Simulation summary

Formula  Symmetry  Case  Theory  Remark  Surface energy σ [J m⁻²]
TiGeO4  I-4m2  (100) surface, 3.7 Å film  rigid-ion Morse (force field)  -  1.65
CsCNSe  Pnma  (010) surface, 6.3 Å film  DFT-r2SCAN  -  0.11
BaPtAuBiSb(010) surface  #11  7.2 Å film  r²SCAN+D3(BJ)+SOC  doubtful: it includes the strain energy of another functional's geometry  0.85
MnCo3(0001) surface  #166  3.9 Å film  DFT-PBEsol  doubtful: the cells may be in different spin or electronic states, so their differences needn't come from the stated change  2.76
TiBi2(100) surface  #70  8.6 Å film  DFT-HSE06  doubtful: it includes the strain energy of another functional's geometry  0.77
Au4Si(110) surface  #121  15.9 Å film  DFT-PBEsol  -  1.05
Y3Ru2Au  P4/mmm  (110) surface, 7.2 Å film  SevenNet-l3i5 (machine-learned potential)  -  0.91
Ag2AlBSe4(100) surface  #82  14.4 Å film  DFT-PBEsol  -  0.61
Ti6MoCu(100) surface  #139  10.7 Å film  DFT (LDA)  doubtful: it includes the strain energy of another functional's geometry  2.09
Mg7Pd2Ag(11-20) surface  #156  9.2 Å film  DFT-PBEsol  -  0.73
CaMnSb2  P4/nmm  (100) surface, 8.6 Å film  CHGNet 0.3.0 (machine-learned potential)  not the ground state  0.46
IrCo4Pt(10-10) surface  #164  6.8 Å film  DFT-HSE06  doubtful: it includes the strain energy of another functional's geometry  1.89
CaIr2SiGe(100) surface  #129  4.1 Å film  DFT-HSE06  doubtful: it includes the strain energy of another functional's geometry  1.47
Pt4Cu3Sn(100) surface  #139  4.0 Å film  SevenNet-0 (machine-learned potential)  -  1.45
BeHgS2(11-20) surface  #160  9.3 Å film  LDA+SOC  doubtful: it includes the strain energy of another functional's geometry  0.29
MgLa2NbO6(11-20) surface  #148  5.7 Å film  DFT-PBEsol  -  1.02
CrSi2-type niobium digermanide(0001) surface  -  13.5 Å film  HSE12  doubtful: it includes the strain energy of another functional's geometry  2.13
YZn2Ga2(100) surface  #139  10.1 Å film  r²SCAN+D3(BJ)-ATM  doubtful: the cells may differ in a second way, such as a distortion that only some of them made, so their differences needn't come from the stated change  1.33
Cu8In(100) surface  #139  11.6 Å film  BEEF-vdW  doubtful: it includes the strain energy of another functional's geometry  1.39
Y4SiAs2Se(100) surface  #119  8.6 Å film  DFT-r2SCAN  -  0.74
Sc2Zr3C4(110) surface  #12  12.5 Å film  vdW-DF3-opt2  doubtful: it includes the strain energy of another functional's geometry  2.99
HfZr2TiN4  P4mm  (110) surface, 6.7 Å film  DFT-r2SCAN  -  1.51
KTlCl4(001) surface  #88  15.1 Å film  PBEsol+D3(BJ)  doubtful: it includes the strain energy of another functional's geometry  0.25
TaPd2(010) surface  #71  7.7 Å film  DFT-r2SCAN  -  2.61